Calculated properties

antimony substituted for one titanium atom lying 4.2 Å beneath the aluminum-terminated (110) surface of gamma TiAl, reference cell for Miller indices: 4 atoms by BEEF-vdW on rescaled rev-vdW-DF2 geometries (remark: the same calculation in rev-vdW-DF2 missed its lab check on pure metals) => ΔE_sub (Sb from SbH3(g) − 3/2 H2(g), Ti to Ti(s)) -0.22 eV
Al on Zr's site in amorphous Zr41Si11N48, mean over sites by r²SCAN (remark: not checked against measurements; a learned potential made the glass) => substitutional energy with respect to bulk aluminum and bulk zirconium 1.27 eV
O in place of one Pt atom 4.0 Å below the Si-terminated PtSi(011) surface, axes b < a < c, O relaxes off the site by BEEF-vdW on rescaled rev-vdW-DF2 geometries (remark: the same calculation in rev-vdW-DF2 missed its lab check on pure metals) => reaction energy for substituting O for Pt, consuming H2O(g) and releasing H2(g) and Pt(s) 1.32 eV
Ti at an Ta site in a-Ru37Ta37N26, averaged over sites by r²SCAN (remark: not checked against measurements; a learned potential made the glass; only 2 sites gave a value) => substitutional energy with respect to bulk titanium and bulk tantalum -0.71 eV